Calculated properties

HSE06 + one-dimensional multiphonon theory gives an As-on-Hf substitution in baddeleyite-type HfO2 (total magnetic moment 0 μB for q = +1 and 1 μB for q = 0) (remark: one charge is never the lowest (negative U); the host also self-traps holes; such values missed their lab check badly, and real capture can be far faster) a direct multiphonon hole capture cross-section at 300 K, charge state 0 of 4e-18 cm², a direct multiphonon hole capture cross-section at 150 K, charge state 0 of 2.3e-18 cm², a direct multiphonon hole capture cross-section at 450 K, charge state 0 of 7.1e-18 cm², a direct multiphonon hole capture coefficient at 300 K for the defect in charge state 0 of 2.7e-11 cm³/s and an apparent activation energy E_σ for hole capture at charge 0, from the cross-section near 300 K of 0.03 eV.